An interstitial Mn atom (Mn_i) in ordered Ga0.875Al0.125As (space group F-43m) (ordered alloy) was studied in HSE06, where its Mn–As nearest-neighbour bond length for charge +2 equals 2.52 Å and its Mn–As nearest-neighbour bond length for charge +1 equals 2.46 Å.